Calculated properties

When V2RuRh9 [No. 123] is calculated with r2SCAN, the plasma frequency ωp is 4.42 eV, the √⟨v_F²⟩ is 3.54 ×10⁵ m/s, the ρ0 × λ is 10.3 ×10⁻¹⁶ Ω m², the plasma frequency along the direction where it is lowest is 3.40 eV, the largest principal plasma frequency is 4.85 eV and the ρ × λ (best axis) is 8.77 ×10⁻¹⁶ Ω m².

When Y8SiAs4S3 [No. 166] is calculated with r2SCAN, the plasma frequency ωp is 3.69 eV, the √⟨v_F²⟩ is 7.50 ×10⁵ m/s, the ρ0 × λ is 27.1 ×10⁻¹⁶ Ω m², the plasma frequency along the direction where it is lowest is 3.69 eV, the largest principal plasma frequency is 3.70 eV and the ρ × λ (best axis) is 27.1 ×10⁻¹⁶ Ω m².

We ran r2SCAN on Ba3Au4Al4 [I-43m] and found that its plasma frequency ωp is 2.45 eV, its √⟨v_F²⟩ is 2.05 ×10⁵ m/s and its ρ0 × λ is 20.3 ×10⁻¹⁶ Ω m².

When Sc3Rh2Ir [No. 164] is calculated with r2SCAN, the plasma frequency ωp is 3.95 eV, the √⟨v_F²⟩ is 5.80 ×10⁵ m/s, the ρ0 × λ is 19.6 ×10⁻¹⁶ Ω m², the plasma frequency along the direction where it is lowest is 3.93 eV, the largest principal plasma frequency is 3.96 eV and the ρ × λ (best axis) is 19.5 ×10⁻¹⁶ Ω m².

When Pd8AgAl2 [No. 71] is calculated with r2SCAN, the plasma frequency ωp is 4.20 eV, the √⟨v_F²⟩ is 5.12 ×10⁵ m/s, the ρ0 × λ is 15.8 ×10⁻¹⁶ Ω m², the plasma frequency along the direction where it is lowest is 4.14 eV, the largest principal plasma frequency is 4.25 eV and the ρ × λ (best axis) is 14.9 ×10⁻¹⁶ Ω m².

We ran r2SCAN on ScNiPt4Ga2 [P4/mmm] and found that its plasma frequency ωp is 3.86 eV, its √⟨v_F²⟩ is 4.83 ×10⁵ m/s, its ρ0 × λ is 17.7 ×10⁻¹⁶ Ω m², its plasma frequency along the direction where it is lowest is 3.57 eV, its largest principal plasma frequency is 4.37 eV and its ρ × λ (best axis) is 14.6 ×10⁻¹⁶ Ω m².

When PrZn [Pm-3m] is calculated with r2SCAN, the plasma frequency ωp is 4.43 eV, the √⟨v_F²⟩ is 4.26 ×10⁵ m/s and the ρ0 × λ is 12.8 ×10⁻¹⁶ Ω m².

We ran r2SCAN on Sc4SnN2S [No. 187] and found that its plasma frequency ωp is 3.44 eV, its √⟨v_F²⟩ is 4.49 ×10⁵ m/s, its ρ0 × λ is 19.2 ×10⁻¹⁶ Ω m², its plasma frequency along the direction where it is lowest is 1.06 eV, its largest principal plasma frequency is 4.14 eV and its ρ × λ (best axis) is 13.3 ×10⁻¹⁶ Ω m².